Computed values

Within transition-state theory on HSE06-D3(BJ)//r2SCAN+rVV10 with a CCSD(T) cluster correction, the etch step (*O)3SiF + ClF3(g) → (*O)2SiF2 + *OClF2 (ClF3 breaking the Si-O back bond) on amorphous SiO2 surface bearing 4.1 OH per square nanometer (Si site, starting coordination 1 F (1.59 Å) + 3 O (1.60, 1.61, 1.63 Å), rupture of the 1.63 Å bond, lateral cell area 1.45 nm²) (remark: r2SCAN+rVV10 missed its lab check on barriers; a lower path may exist; one patch of a glass that a learned potential made; one site of one small amorphous model; the reference surface relaxed to a lower form; the surface is metastable, as it has a lower form) is found to have a log10 of the rate of passage through the TS in s⁻¹ per free site from the gas-phase reactant at 1 Torr and 25 °C of -7.6, a log10 of the rate of passage through the TS in s⁻¹ per free site from the gas-phase reactant at 1 Torr and 250 °C of -4.1, a log10 of the rate of passage through the TS in s⁻¹ per free site from the gas-phase reactant at 1 Torr and 600 °C of -2.0, a log10(k/s⁻¹) for barrier crossing from the adsorbed state at 25 °C of -4.8, a log10(k/s⁻¹) for barrier crossing from the adsorbed state at 250 °C of 2.5 and a log10(k/s⁻¹) for barrier crossing from the adsorbed state at 600 °C of 6.4.

The reaction H(g) + Cl* → HCl(g) (abstraction by a radical) at a surface Si atom on Cl-covered Si(001)-2×1, strained by −3.0% in its plane (2.22 nm² cell) was studied in transition-state theory on r2SCAN+rVV10 (remark: this method missed its lab check on barriers), where its log rate (base 10, s⁻¹ per free site) with the gas at 1 Torr as the initial state, at 400 °C equals 4.5, its log rate (base 10, s⁻¹ per free site) with the gas at 1 Torr as the initial state, at 600 °C equals 4.9, its log rate (base 10, s⁻¹ per free site) with the gas at 1 Torr as the initial state, at 800 °C equals 5.2 and its log rate (base 10, s⁻¹ per free site) with the gas at 1 Torr as the initial state, at 1000 °C equals 5.3.

Within transition-state theory on HSE06-D3(BJ)//r2SCAN+rVV10, the reaction O-AlEt2* + H2O → O-AlEt(OH)* + C2H6 (co-reactant's ligand exchange; following O-H* + AlEt3 → O-AlEt2* + C2H6; the grafted Al is bonded to one O and one OH of the surface) on hydroxylated α-Al2O3(0001), with 15.3 bridging OH per nm² (1.37 nm² cell) (remark: r2SCAN+rVV10 missed its lab check on barriers) is found to have a log rate (base 10, s⁻¹ per free site) with the gas at 1 Torr as the initial state, at 100 °C of 0.8, a log rate (base 10, s⁻¹ per free site) with the gas at 1 Torr as the initial state, at 200 °C of 1.0, a log rate (base 10, s⁻¹ per free site) with the gas at 1 Torr as the initial state, at 300 °C of 1.2, a log rate (base 10, s⁻¹ per free site) with the gas at 1 Torr as the initial state, at 400 °C of 1.4, a log10(k/s⁻¹) from the adsorbed state at 100 °C of 3.0 and a log10(k/s⁻¹) from the adsorbed state at 200 °C of 5.0.

The reaction GaCH3(g) + H* → GaH(CH3)* (insertion in a surface bond) at a surface N atom on H-passivated GaN(000-1) (H on 3 of every 4 surface atoms, 1.05 nm² slab cell) was studied in transition-state theory on HSE06-D3(BJ)//r2SCAN+rVV10 (remark: not checked against measurements), where its log rate (base 10, s⁻¹ per free site) with the gas at 1 Torr as the initial state, at 700 °C equals 3.3, its log rate (base 10, s⁻¹ per free site) with the gas at 1 Torr as the initial state, at 900 °C equals 3.2, its log rate (base 10, s⁻¹ per free site) with the gas at 1 Torr as the initial state, at 1100 °C equals 3.1, its log10(k/s⁻¹) from the adsorbed state at 700 °C equals 7.3, its log10(k/s⁻¹) from the adsorbed state at 900 °C equals 8.3 and its log10(k/s⁻¹) from the adsorbed state at 1100 °C equals 9.0.

The reaction SiH3Cl(g) → SiH2Cl* + H* (dissociative adsorption) at neighbouring atoms of two dimers in one row (bare Ge and bare Ge) on clean Ge(001)-2×1 (2.56 nm² cell) was studied in transition-state theory on RPBE//r2SCAN+rVV10 (remark: r2SCAN+rVV10 missed its lab check on barriers), where its log rate (base 10, s⁻¹ per free site) with the gas at 1 Torr as the initial state, at 300 °C equals -4.1, its log rate (base 10, s⁻¹ per free site) with the gas at 1 Torr as the initial state, at 400 °C equals -3.2 and its log rate (base 10, s⁻¹ per free site) with the gas at 1 Torr as the initial state, at 500 °C equals -2.6.

The reaction SiH2Cl2(g) → SiHCl2* + H* (dissociative adsorption) at the two atoms of one dimer (bare Ge and bare Ge) on clean Si(001)-2×1, with its top two layers of Ge (2.36 nm² cell) was studied in transition-state theory on r2SCAN+rVV10 (remark: this method missed its lab check on barriers), where its log rate (base 10, s⁻¹ per free site) with the gas at 1 Torr as the initial state, at 400 °C equals -0.2, its log rate (base 10, s⁻¹ per free site) with the gas at 1 Torr as the initial state, at 600 °C equals 0.2, its log rate (base 10, s⁻¹ per free site) with the gas at 1 Torr as the initial state, at 800 °C equals 0.5, its log rate (base 10, s⁻¹ per free site) with the gas at 1 Torr as the initial state, at 1000 °C equals 0.7, its log10(k/s⁻¹) from the adsorbed state at 400 °C equals 7.5 and its log10(k/s⁻¹) from the adsorbed state at 600 °C equals 8.4.

The reaction CH3(g) + H* → CH4(g) (abstraction by a radical) at a surface Si atom on H-covered 4H-SiC(0001) (0.98 nm² cell) was studied in transition-state theory on RPBE//r2SCAN+rVV10 (remark: r2SCAN+rVV10 missed its lab check on barriers), where its log rate (base 10, s⁻¹ per free site) with the gas at 1 Torr as the initial state, at 1100 °C equals 3.5, its log rate (base 10, s⁻¹ per free site) with the gas at 1 Torr as the initial state, at 1350 °C equals 3.8 and its log rate (base 10, s⁻¹ per free site) with the gas at 1 Torr as the initial state, at 1600 °C equals 4.0.

The etch step *Ti + *OH + HF(g) → *Ti-F + H2O(g) (HF turning OH into H2O; once the site has reacted with 1 HF) on bare anatase TiO2(101) (1.16 nm² cell) was studied in transition-state theory on ωB97M-V//r2SCAN+rVV10 (remark: not checked against measurements; the barrier may be largely the molecule's release from another site; the products lie above the transition state), where its lg(r/s⁻¹) per free surface site at 600 °C, starting from the gas at a pressure of 1 Torr equals 4.1, its log10(k/s⁻¹) from the adsorbed state at 25 °C equals 6.1, its log10(k/s⁻¹) from the adsorbed state at 250 °C equals 9.1 and its log10(k/s⁻¹) from the adsorbed state at 600 °C equals 10.7.